Task: estimate the r2SCAN on HSE06 geometries result for Mn_Ga in indium gallium zinc oxide (InGaZnO4) (P2/m) (ordered Ga/Zn rows, net charge +1, S = 3/2 spin state, roughly Cs-symmetric).
Answer: sum of Ga atomic spin populations 0.02 electrons, sum of In atomic spin populations 0.01 electrons, sum of Mn atomic spin populations 2.78 electrons, sum of O atomic spin populations 0.18 electrons and sum of Zn atomic spin populations 0.01 electrons

Q: What does PBEsol on HSE06 geometries give for Mg on Ga's site in beta-Ga2O3 (C2/m) (charge +1, spin 1, on the Ga site with 6 O at a mean 2.00 Å, about C1 symmetry)?
A: The sum of Ga atomic spin populations is -0.03 electrons, the sum of Mg atomic spin populations is -0.01 electrons and the sum of O atomic spin populations is 2.04 electrons.

Task: estimate the PBEsol on HSE06 geometries result for H_i in wurtzite gallium(III) nitride (P63mc) (q = 0, S = 1/2, approximately C_3v symmetry) (remark: this charge is never the stable one).
Answer: sum of Ga atomic spin populations 0.09 electrons, sum of H atomic spin populations 0.50 electrons and sum of N atomic spin populations 0.41 electrons

Q: What does HSE06 give for Ga_Si–N_O in α-quartz silicon dioxide (-1 charge state, S = 1/2, symmetry close to C1)?
A: The sum of Ga atomic spin populations is 0.00 electrons, the sum of N atomic spin populations is 0.91 electrons, the sum of O atomic spin populations is 0.07 electrons and the sum of Si atomic spin populations is 0.02 electrons.

Q: What does DD-PBE0 on HSE06 geometries give for Ga_Si–V_Si in elemental silicon-I (Q = 0, S = 1/2, point group ~Cs)?
A: The sum of Ga atomic spin populations is 0.00 electrons and the sum of Si atomic spin populations is 1.00 electrons.

Q: What does HSE06 give for V_Ga–V_P in zinc-blende gallium(III) phosphide (F-43m) (Q = -3, S = 1/2, point group ~Cs)?
A: The sum of Ga atomic spin populations is 0.66 electrons and the sum of P atomic spin populations is 0.34 electrons.

Task: estimate the DD-PBE0 on HSE06 geometries result for Ga_Hf in ordered Hf0.5Zr0.5O2 (Pc) (polar orthorhombic phase, Hf and Zr in alternate (001) planes, charge +1, spin 1, about C1 symmetry) (remark: a lower, rearranged state exists).
Answer: sum of Ga atomic spin populations -0.01 electrons, sum of Hf atomic spin populations -0.03 electrons, sum of O atomic spin populations 2.06 electrons and sum of Zr atomic spin populations -0.03 electrons